Computed values

| compound | space group | case | theory | remark | result |
|---|---|---|---|---|---|
| Si dangling bond (backed by two N and one O) with added S near the interface of SiO2 on Si3N4 | - | a-Si3N4 side of interface 2, d = 0.7 Å | HSE06 hybrid DFT | one site in one model; its depth differs with its charge; the site was built around H, so may be tight; a lower structure may be missing; not checked against measurements | S binding energy with E_F at the valence band edge of a-Si3N4 (free-atom reference, positive = bound) 1.09 eV |
| lutetium monosilicide | Cmcm | vacancy–carbon complex (V_Lu–C_i), in a hole beside the vacant site | r2SCAN meta-GGA | not checked against measurements; probably only metastable against splitting into two defects | E_f − E_f,min for C sites, Lu-rich limit bounded by zero native defect formation energy 5.74 eV; E_f − E_f,min for C sites, Si-rich limit bounded by zero native defect formation energy 1.14 eV; ΔE_f relative to the most stable C site (midpoint chemical potentials) 2.92 eV |
| the first transition state in the aqueous cleavage of the Ge-O bond of Ge(OH)3-OSiH3 (a cluster model of SiGe's oxide) by H3PO4 | - | no further explicit waters, etchant at 1 mol/L, associative path; at this point: Ge-O forms and H transfer | ωB97M-V/SMD//B3LYP-D4 | - | WBI of the Ge–O bond to the leaving group 0.51; central Ge atomic charge (IAO) 1.75 e; IAO partial charge of the leaving oxygen atom -0.85 e; Wiberg index for the partially formed Ge-O bond 0.43 |
| bare zinc-blende ZnS(110) | - | recoil ejection of Zn from the surface, individual trajectory of zinc recoiling perpendicularly outward from 0.56 Å below the slab's highest atom, initial kinetic energy 7.413 eV, 3 Zn–S bonds to the surface, 0 K, 1.22 nm² cell | r²SCAN molecular dynamics | - | normal component of the Zn kinetic energy after 12.76 fs 6.82 eV; normal component of the Zn kinetic energy after 23.02 fs 6.01 eV; normal component of the Zn kinetic energy after 36.45 fs 4.72 eV; normal component of the Zn kinetic energy after 49.23 fs 3.45 eV; normal component of the Zn kinetic energy after 67.81 fs 1.98 eV; normal component of the Zn kinetic energy after 91.54 fs 1.11 eV |
| near-interfacial V_Ge center in a SiO2-on-Ge(001) stack | - | 0.8 Å into the Ge from interface 1, at a site bonded to 2 Ge + 2 O | HSE06 hybrid DFT | one site in one model; shallow levels aren't counted; the defect moves or rebonds away from this site; includes a wider rearrangement of the stack; the carrier is trapped on other atoms nearby | q(E_F = E_VBM), Ge 0.00 e; q(E_F = E_C), Ge -3 e |
| tetragonal germanium dioxide | - | nickel substituting for germanium (Ni_Ge) | r2SCAN meta-GGA | - | nearest-neighbour Ni–O distance, charge state 0 1.87 Å; Ni displacement from the ideal lattice site, charge state 0 0.00 Å; nearest-neighbour Ni–O distance, charge state -1 1.88 Å; Ni displacement from the ideal lattice site, charge state -1 0.00 Å; nearest-neighbour Ni–O distance, charge state -2 1.97 Å; Ni displacement from the ideal lattice site, charge state -2 0.00 Å |
| substitutional Mo at the Ir site of the Σ5 (310)[001] symmetric tilt grain boundary in CsCl-type IrAl | - | one segregated atom for every 0.85 nm² of boundary | RPBE | not checked against measurements | change in Griffith work of interfacial separation per solute atom (Rice-Wang, negative if embrittling), solute kept at the site where cleavage finds it 1.16 eV |
| V_O–N complex near the a-SiO2/a-InGaZnO4 interface, model 2 | - | a-InGaZnO4 side of interface 1, d = 6.6 Å | r2SCAN meta-GGA | one site in one model; the glass itself may hold the carrier; the passivant doesn't stay bonded at the defect; the defect moves or rebonds away from this site; includes a wider rearrangement of the stack; an unsure charge correction; the same calculation in HSE06 missed its lab check | (+5/+4) charge transition level above the VBM of amorphous InGaZnO4 0.06 eV |
| galena (lead sulfide) | Fm-3m | nitrogen substituting for sulfur (N_S) | r²SCAN+rVV10 | - | net atomic charge of N from Bader analysis, defect charge state -1 -1.39 e |
| Mo(110), with half a layer of O in threefold hollows (2×1) | - | C atom (in C11H19O2; bonded to 4 C; one of 2 alike) of reacted 2,2,6,6-tetramethyl-3,5-heptanedione (enol) (split into C11H19O2 (on Mo) and H (on O)), coverage 0.55 per nm² | r²SCAN ΔSCF on r²SCAN+rVV10 geometries | not checked against measurements; other products may be lower | core-level C 1s binding-energy shift (relative to C bonded to 4 C in gaseous Hthd, a mean over 2 such atoms, after adding the adsorbate-free surface's work function) -0.27 eV; initial-state part of the C 1s shift (relative to C bonded to 4 C in gaseous Hthd, a mean over 2 such atoms, after adding the adsorbate-free surface's work function) 1.44 eV; final-state (screening) part of the C 1s shift (relative to C bonded to 4 C in gaseous Hthd, a mean over 2 such atoms, after adding the adsorbate-free surface's work function) -1.71 eV |
| reaction AlH(CH3)2* → AlH(CH3)* + CH3* on the Al/Ni termination of NiAl(110) precovered by Cp at 3.7 per nm² | - | 1.64 nm² surface supercell | harmonic transition-state theory on RPBE//rev-vdW-DF2 | the barrier may be far too high, as the path may not begin at the reactant's lowest pose; any barrier to entering the layer is left out | log10 γ (reaction probability per gas-phase collision with the surface, no blocking by the layer, 300 °C) -14.4 |
| the reaction CH3CH2I* → C2H5* + I* on Rh(111) precovered with 2.5 Me-amd per nm² | - | 1.57 nm² cell, Me-amd: N,N'-dimethylacetamidinate | rev-vdW-DF2 | this method missed its lab check on clean surfaces' barriers; the clean surface's cell may differ in width | transition-state energy relative to that on the clean surface, both referenced to the gas phase 0.29 eV |
| GaN (P63mc) with Zr on 1.39% of the Ga sites (6.1×10²⁰ cm⁻³) | - | periodic array of neutral dopants, at the undoped r2SCAN lattice, no spin-orbit coupling | LAK on r²SCAN geometries | the same calculation in HSE06 missed its lab check | Moss–Burstein shift from rigid-band filling of the pure host to the same electron concentration 1.049 eV; optical effective mass of the undoped host in the rigid-band approximation at the same electron concentration 0.373 mₑ; unscreened plasmon energy of the undoped host at matched electron density in the rigid-band approximation (RBA) 1.50 eV |
| clean (111) surface of aluminum | - | band of the antisymmetric C-H stretch of CH3 bonded to N (4 modes per cell) at the reacting site after the step SiMe3* → SiMe2* + Me* (earlier: SiMe3(NMe2) dissociates at its bond to NMe2), 1.1 nm² supercell | rev-vdW-DF2 | such values missed their lab check in r2SCAN+rVV10; the product may have lower forms | intensity-weighted harmonic frequency ΣI_iω_i/ΣI_i 2971 cm⁻¹ |
| excess B atom in non-crystalline Ta39Al14N47 | - | relaxed from the largest voids, site-averaged | PBEsol on r²SCAN geometries | not checked against measurements; a learned potential made the glass | solution energy referenced to bulk B 0.78 eV |
| RuF5(ads) → RuF4(ads) + F(ads) on RuAl(100) (Al termination, Al precoverage 14.9 nm⁻²) | - | 1.07 nm² surface supercell | harmonic transition-state theory on optB88-vdW//rev-vdW-DF2 | the same calculation in rev-vdW-DF2 missed its lab check on clean surfaces' barriers; the surface itself rearranges; the layer is metastable; may be too fast, as any rise to the separated fragments isn't counted; further bonds break past the saddle | log10 of the probability of reaction per surface impingement from the gas at 300 °C 0.0 |
| a-InGaZnO4 (cooling rate 270 K/ps) | - | In atom (bonded to 5 O; 2.77 Å from the defect) at an O vacancy with one H 4.0 Å away (charge +1; as H on metal; the missing O was bonded to 1 In and 2 Zn; the metals nearest to the vacant site are Zn at 1.8 Å, In at 2.2 Å, Zn at 2.3 Å, In at 2.8 Å and Ga at 3.1 Å) | r2SCAN meta-GGA | such values missed their lab check, which had only other elements; a learned potential made the glass; includes a lasting rearrangement of the glass | ¹¹⁵In quadrupolar coupling constant C_Q 245 MHz; quadrupole asymmetry parameter η 0.65 |
| amorphous In-Ga-Zn oxide (In:Ga:Zn = 3:2:1) | - | O atom (bonded to 3 Ga; 3.82 Å from the defect) at interstitial H (charge -1; as H on metal; nearest metals Zn at 1.7 Å, In at 1.8 Å, In at 2.6 Å, In at 3.3 Å and Ga at 3.7 Å) | LAK on r²SCAN geometries | such values missed their lab check; a learned potential made the glass; usually not the lowest form at this charge | C_Q(¹⁷O) 5.39 MHz |
| wurtzite zinc oxide | - | rhodium substituting for zinc (Rh_Zn), most favourable atomic arrangement for each defect charge | r2SCAN meta-GGA | not checked against measurements | defect relaxation volume for q = 0 5.6 Å3; formation energy sensitivity to equibiaxial tensile strain in the (001) plane for the defect with charge 0, ∂E_form/∂ε -53 meV/%; dE_f/dε (uniaxial stress ∥ [100], tensile ε > 0, q = 0) -14 meV/% |
| amorphous HfO2 on single-layer WSe2 | - | Hf atom (bonded to 5 O at 1.96 to 2.16 Å; 2.2 Å from the defect's centre; 2.1 Å into the amorphous HfO2 from the interface) at an O vacancy (charge +2; 4.2 Å into the amorphous HfO2 from the interface) in a stack | HSE06 on HSE06+D3(BJ) geometries | one small model of the interface; atoms move off their sites | ground-state intrinsic atomic orbital charge q_IAO of Hf 1.54 e |
| bond-breaking step Ir(CH2CHCH2)(CO)3* → Ir(CH2CHCH)(CO)3* + hydrogen adatom on iridium (111) with a preadsorbed CO density of 5.6 nm⁻² | - | 1.61 nm² surface supercell | harmonic transition-state theory on rev-vdW-DF2 | this method missed its lab check on clean surfaces' barriers; a bond is so stretched that an adsorbate may be little more than its pieces; a ligand is bound by another atom than usual; an adsorbed state may be short-lived; the barrier may be far too high, as the path may not begin at the reactant's lowest pose; may be too fast, as any rise to the separated fragments isn't counted | log10 k_f(200 °C) in s⁻¹ 4.9; log10 k_f(300 °C) in s⁻¹ 6.3; log10 k_f(400 °C) in s⁻¹ 7.2 |
| amorphous In-Ga oxide (In:Ga = 1:5) | - | Ga atom (neighbours O at 1.85, 1.85, 1.85 and 1.90 Å; nearest metal In at 2.95 Å; 2.27 Å from the defect) at an O vacancy with one H 3.9 Å away (charge 0; as H on metal; the missing O was bonded to 1 In and 2 Ga; the metals nearest to the vacant site are Ga at 1.8 Å, In at 1.8 Å, Ga at 2.3 Å, In at 3.3 Å and Ga at 3.5 Å) | LAK on r²SCAN geometries | a learned potential made the glass; this form is never the stable one in HSE06 | spin-up minus spin-down s-electron count in the atomic PAW sphere -0.002 electrons; p-projected spin density integrated over the atomic PAW sphere -0.002 electrons; n_d↑ − n_d↓ in the atom's PAW sphere 0.003 electrons |
| amorphous SiBCN with 8% H (modelled as Si28B24N54C8H10) | - | one Xe atom, at one cell's bottleneck, centred 1.73 Å from the nearest atom of the undisturbed glass, closest contact Xe to H 2.35 Å | r²SCAN on r²SCAN+rVV10 geometries | not checked against measurements; the glass is a bond-switching model; bonds of the glass change; what the saddle joins is unconfirmed; a structure isn't fully relaxed; the barrier is only a lower bound for its path; one of the path's saddles is unconfirmed, so the barrier may be too low | gas permeation barrier, taken as the maximum insertion energy along the easiest path through the glass with respect to the free gas 6.52 eV |
| orthorhombic Hf0.5Zr0.5O2 sandwiched between two TiN(111) electrodes with 5.6 extra O/nm² | - | O atom (bonded to 2 Hf at 2.10 to 2.29 Å and 3 Ti at 2.14 to 2.40 Å; 3.3 Å from the defect's centre; 1.5 Å outside the electrode's outer plane that the polarization points towards) at F on O's site (3.8 Å into the orthorhombic Hf0.5Zr0.5O2 from the electrode's outer plane that the polarization points towards) in a stack | PBEsol ΔSCF on r²SCAN geometries | atoms' shifts narrowly missed their lab check; one small model of the interface; the oxide has a head-to-head domain wall; the oxide's binding energies are probably too high | O 1s XPS peak position in binding energy (E_F = 0, calibrated to one measured peak) 531.98 eV |